Experimentally, SnIn3 (I4/mmm) has a band gap of 0 eV (a metal, no gap). At the rev-vdW-DF2 level, SnIn3 in Pmmn shows a calculated band gap of 0.00 eV.

According to DFT (r2SCAN), Pd4S3O in I-42m has a theoretical density of 6.561 g/cm3, an average nearest-neighbour interatomic distance of 2.212 Å, a unit-cell parameter a of 4.761 Å, a lattice parameter c of 12.01 Å, an average bond length from O to its 4 closest atoms of 2.168 Å and an average bond length from S to its 4 closest atoms of 2.287 Å.

At the hybrid DFT (HSE06) level, GaAl2CuLa in Fmm2 shows an average DOS within approximately ±0.4 eV of the Fermi level of 0.250 states/eV per atom, a maximum phonon frequency at Γ (simulation cell) of 307.2 cm⁻¹ and an E_mix (ref. LaCuGa3 and LaCuAl3, both I4mm) of -39.76 meV atom⁻¹.

Experimentally, BiSI (paraelectric phase I, Pnma) has a density of 6.75 g/cm³ (X-ray density). At the r2SCAN+D3(BJ) level, BiSI in C2/m shows a theoretical density of 6.452 g/cm3, an average nearest-neighbour interatomic distance of 2.814 Å, a unit-cell parameter a of 12.67 Å, a lattice constant b of 4.134 Å, a lattice parameter c of 8.891 Å and a conventional unit cell angle β of 125.6 °.

According to rVV10, ScHBrI in R3m has a theoretical density of 4.798 g/cm3, an average nearest-neighbour interatomic distance of 2.526 Å, a unit-cell parameter a of 3.735 Å, a lattice parameter c of 21.73 Å and an avg. NN distance at the Sc site (3 neighbors) of 2.157 Å.

According to HSE06+D3(BJ), In3Ga3SSe5 in Cm has a calculated smallest valence-to-conduction band gap at the same k-point of 1.487 eV, a hole eff. mass (directional harmonic avg.) of 0.291 m₀, an arithmetic mean of the Voigt and Reuss shear moduli of 19.78 GPa, a Hill-averaged Young's modulus of 49.64 GPa and a Hill-averaged Poisson ratio of 0.255.

According to HSEsol, NbTa in Cmme has a calculated band gap of 0.00 eV.

According to GFN1-xTB (tight binding), GaIn4P4As in Imm2 has a compression modulus of 67 GPa.

According to PET-OMat-S (machine-learned potential), CdK4P2 in R-3m has a κ_l,avg (300 K) of 0.999 W m-1 K-1, a phonon thermal conductivity perpendicular to the c-axis at 300 K of 1.002 W m-1 K-1, a lattice contribution to the c-axis thermal conductivity at 300 K of 0.993 W m-1 K-1 and a Tr(κ_L)/3 at 300 K with zero isotopic mass variance of 1.002 W m-1 K-1.

At the DFT (PBEsol) level, Ga2Pt4YCa in P-6m2 (remark: without LO-TO splitting) shows a maximum zone-center phonon frequency (no LO-TO splitting) of 228 cm⁻¹.

According to hybrid DFT (HSE06), La2AsTe in P4/mmm (on the lattice of La2AsSe) has a calculated band gap of 0.00 eV.

At the DFT (PBEsol) level, Al4ZnAs4Se in R3m shows a formation energy per atom of -0.48 eV per atom.

At the DFT (r2SCAN) level, FrBrCl in C2/m (at 3 GPa) shows a calculated smallest valence-to-conduction band gap at the same k-point of 2.587 eV.

At the r2SCAN+SOC level, BiIn2LaTeS3 in Pm shows an atomic volume of 30.2 Å³ per atom.

At the DFT (r2SCAN) level, InZnBa in C2/m shows an average DOS within approximately ±0.4 eV of the Fermi level of 0.638 states/eV per atom.

At the HSE06+BSE level, ZnSr2BaSi2O8 in P-3m1 (-1.5% biaxial strain in the (11-20) plane) shows an index of refraction n at a wavelength of 589 nm accounting for electron-hole attraction of 1.907.